CsPbBr3 (#140) | DFT (PBEsol) | calculated density 4.910 g/cm³ | average nearest-neighbor distance ⟨dNN⟩ 3.106 angstrom | cell parameter a 8.115 angstrom | unit-cell parameter c 11.91 angstrom | minimum Pb–neighbor distance d_min 2.965 angstrom; vs measured: CsPbBr3 (orthorhombic, Pnma): density = 4.86 g/cm³
cubic Ti2C, (001) biaxial strain, ε = -1% | DFT (PBE) | calculated density 4.486 g/cm³ | average nearest-neighbor distance ⟨dNN⟩ 2.098 angstrom | minimum distance from Ti to its nearest neighbors 2.098 angstrom | longest Ti bond length in the first coordination shell 2.113 angstrom | out-of-plane strain ε⊥ for the (001) orientation 1.081 %
ZnTiO3 (#12) | PBE+D3(BJ) | calculated density 4.663 g/cm³ | average nearest-neighbor distance ⟨dNN⟩ 1.917 angstrom | cell parameter a 14.00 angstrom | b-axis lattice constant 2.963 angstrom | unit-cell parameter c 5.602 angstrom | angle β between the conventional lattice vectors a and c 98.70 deg; vs measured: ZnTiO3 (R-3): density = 5.12 g/cm³ (298 K)
Ca2RuNbO6 (#87) | DFT (PBE) | calculated density 5.075 g/cm³ | average nearest-neighbor distance ⟨dNN⟩ 2.086 angstrom | cell parameter a 5.510 angstrom | unit-cell parameter c 7.979 angstrom | mean Ca-site bond distance (CN = 12) 2.792 angstrom
BaAl2RuO6 (P21/m) | DFT (PBEsol) | calculated density 4.532 g/cm³ | average nearest-neighbor distance ⟨dNN⟩ 1.855 angstrom | cell parameter a 4.986 angstrom | b-axis lattice constant 10.18 angstrom | unit-cell parameter c 5.619 angstrom | angle β between the conventional lattice vectors a and c 93.44 deg
Zr3Se4Te2 (#164) | PBE+D3(BJ) | calculated density 6.145 g/cm³ | average nearest-neighbor distance ⟨dNN⟩ 2.748 angstrom | cell parameter a 3.760 angstrom | mean Zr-site bond distance (CN = 6) 2.749 angstrom
W4GaS8 (#216), (001) biaxial strain, ε = +1.5% | DFT (PBE) | calculated density 7.357 g/cm³ | average nearest-neighbor distance ⟨dNN⟩ 2.354 angstrom | minimum distance from S to its nearest neighbors 2.342 angstrom | longest S bond length in the first coordination shell 2.626 angstrom | out-of-plane strain ε⊥ for the (001) orientation -1.463 %
smithsonite (ZnCO3) (#167) | DFT (PBE) | calculated density 4.244 g/cm³ | average nearest-neighbor distance ⟨dNN⟩ 1.468 angstrom | cell parameter a 4.720 angstrom | mean Zn-site bond distance (CN = 6) 2.145 angstrom; vs measured: density = 4.4343 g/cm³ (smithsonite, 299 K, X-ray), a = 4.653 Å (smithsonite)
TaWGe2Si2 (#38) | r2SCAN meta-GGA | calculated density 10.63 g/cm³ | average nearest-neighbor distance ⟨dNN⟩ 2.669 angstrom | cell parameter a 4.662 angstrom | b-axis lattice constant 4.664 angstrom | unit-cell parameter c 8.134 angstrom | mean Ta-site bond distance (CN = 10) 2.695 angstrom
Zn2C (#58) | DFT (PBEsol) | calculated density 6.479 g/cm³ | average nearest-neighbor distance ⟨dNN⟩ 2.008 angstrom | cell parameter a 4.712 angstrom | b-axis lattice constant 4.747 angstrom | unit-cell parameter c 3.272 angstrom | mean Zn-site bond distance (CN = 3) 2.078 angstrom
NbP (#187) | DFT (PBEsol) | calculated density 6.598 g/cm³ | average nearest-neighbor distance ⟨dNN⟩ 2.524 angstrom | cell parameter a 3.292 angstrom | unit-cell parameter c 3.321 angstrom | mean P-site bond distance (CN = 6) 2.524 angstrom; vs measured: NbP (tetragonal, I41md): density = 6.5 g/cm³ (298 K)
Ca2BiNbO6 (P4/mmm) | DFT (PBEsol) | calculated density 5.407 g/cm³ | average nearest-neighbor distance ⟨dNN⟩ 2.202 angstrom | cell parameter a 4.198 angstrom | unit-cell parameter c 8.331 angstrom | mean Ca-site bond distance (CN = 12) 2.962 angstrom
Sr2ZrTiO6 (Amm2) | DFT (PBEsol) | calculated density 5.194 g/cm³ | average nearest-neighbor distance ⟨dNN⟩ 2.064 angstrom | cell parameter a 7.943 angstrom | b-axis lattice constant 5.719 angstrom | unit-cell parameter c 5.775 angstrom | mean Sr-site bond distance (CN = 12) 2.859 angstrom
ZrSe2 (P21/c) | PBE+D3(BJ) | calculated density 6.131 g/cm³ | average nearest-neighbor distance ⟨dNN⟩ 2.680 angstrom | cell parameter a 6.252 angstrom | b-axis lattice constant 6.749 angstrom | unit-cell parameter c 6.457 angstrom | angle β between the conventional lattice vectors a and c 97.74 deg; vs measured: ZrSe2 (hexagonal, P-3m1): density = 5.48 g/cm³
Mg3AsBi (Cmme) | DFT (PBE) | calculated density 4.338 g/cm³ | average nearest-neighbor distance ⟨dNN⟩ 2.734 angstrom | cell parameter a 8.422 angstrom | b-axis lattice constant 9.896 angstrom | unit-cell parameter c 6.555 angstrom | mean Mg-site bond distance (CN = 2) 2.677 angstrom
SrCoOS (Pmmm) | DFT (PBE) | calculated density 4.380 g/cm³ | average nearest-neighbor distance ⟨dNN⟩ 2.253 angstrom | cell parameter a 3.883 angstrom | b-axis lattice constant 4.170 angstrom | unit-cell parameter c 4.556 angstrom | mean Co-site bond distance (CN = 4) 2.110 angstrom
Ba2PbP2 (#115) | DFT (PBE) | calculated density 5.312 g/cm³ | average nearest-neighbor distance ⟨dNN⟩ 3.152 angstrom | cell parameter a 4.634 angstrom | unit-cell parameter c 7.915 angstrom | mean Ba-site bond distance (CN = 5) 3.326 angstrom
TaRuN (#129) | DFT (PBEsol) | calculated density 13.90 g/cm³ | average nearest-neighbor distance ⟨dNN⟩ 2.116 angstrom | cell parameter a 2.999 angstrom | unit-cell parameter c 7.868 angstrom | average distance from the Ru site to its first coordination shell 2.098 angstrom
W6PtAg (Pm-3) | DFT (PBEsol) | calculated density 18.71 g/cm³ | average nearest-neighbor distance ⟨dNN⟩ 2.564 angstrom | cell parameter a 4.997 angstrom | mean Ag-site bond distance (CN = 12) 2.796 angstrom
Sn3Se2Te (#164) | r2SCAN meta-GGA | calculated density 6.154 g/cm³ | average nearest-neighbor distance ⟨dNN⟩ 3.045 angstrom | cell parameter a 4.342 angstrom | unit-cell parameter c 10.60 angstrom | mean Sn-site bond distance (CN = 6) 3.069 angstrom
cubic Ba2BiTaO6, (001) biaxial strain, ε = -0.8% | DFT (PBE) | calculated density 7.821 g/cm³ | average nearest-neighbor distance ⟨dNN⟩ 2.239 angstrom | minimum distance from Ta to its nearest neighbors 1.992 angstrom | longest Ta bond length in the first coordination shell 2.009 angstrom | out-of-plane strain ε⊥ for the (001) orientation 0.436 %
Ge5S3Se2 (Imm2) | DFT (PBE) | calculated density 4.729 g/cm³ | average nearest-neighbor distance ⟨dNN⟩ 2.537 angstrom | cell parameter a 3.923 angstrom | b-axis lattice constant 19.61 angstrom | unit-cell parameter c 5.634 angstrom | mean Ge-site bond distance (CN = 6) 2.798 angstrom
Ti3Mo3Co7 (#160) | DFT-LDA | calculated density 8.981 g/cm³ | average nearest-neighbor distance ⟨dNN⟩ 2.414 angstrom | cell parameter a 4.671 angstrom | unit-cell parameter c 24.77 angstrom | average distance from the Ti site to its first coordination shell 2.744 angstrom
TiO2 (#137) | DFT-LDA | calculated density 4.734 g/cm³ | average nearest-neighbor distance ⟨dNN⟩ 1.885 angstrom | cell parameter a 3.343 angstrom | unit-cell parameter c 5.013 angstrom | mean Ti-site bond distance (CN = 8) 2.112 angstrom; vs measured: TiO2 (rutile, P42/mnm): density = 4.25 g/cm³ (from X-ray cell)